PW91 predicts that intermetallic Pd3Cu (space group Cmmm) (ε_biax = +1.6% in the (001) plane) has a density of states within about 0.2 eV of the Fermi level of 1.093 states/eV per atom and a mean Fermi velocity of 3.396 10⁵ m/s.
revPBE predicts that zirconium titanium nitride (Zr2Ti3N5) (space group I4/mmm) (ε_biax = +1.5% in the (001) plane) has a density of states within about 0.2 eV of the Fermi level of 0.433 states/eV per atom.
LDA (VWN) gives intermetallic TaRuAlCo (space group Pmmm) a density of states within about 0.2 eV of the Fermi level of 0.749 states/eV per atom, a mean Fermi velocity of 2.978 10⁵ m/s, a spin polarisation near the Fermi level of 22.29 % and a largest spin moment on one atom of 0.409 μB.
DFT (r2SCAN) predicts that intermetallic ScCu2 (space group I4/mmm) has a density of states within about 0.2 eV of the Fermi level of 0.360 states/eV per atom and a mean Fermi velocity of 5.333 10⁵ m/s.
DFT (PBE) gives cesium scandium chloride (CsScCl3) (space group P63/mmc) a density of states within about 0.2 eV of the Fermi level of 0.457 states/eV per atom.
PBE+D3(BJ) gives hafnium tin telluride (Hf2SnTe6) (space group P-3m1) a density of states within about 0.2 eV of the Fermi level of 0.334 states/eV per atom.
BLYP gives intermetallic FeRhPd2 (space group Fm-3m) (keeping the FeCoPd2 lattice) a density of states within about 0.2 eV of the Fermi level of 1.451 states/eV per atom, a mean Fermi velocity of 2.506 10⁵ m/s, a spin polarisation near the Fermi level of -11.07 % and a largest spin moment on one atom of 3.132 μB.
DFT (LDA) gives intermetallic Nb3V3Sn2 (space group R32) (ε_biax = -0.8% in the (0001) plane) a density of states within about 0.2 eV of the Fermi level of 1.421 states/eV per atom, an energy relative to the unstrained cell of 1.738 meV/atom and a mean in-plane stress, positive in tension of -1.609 GPa.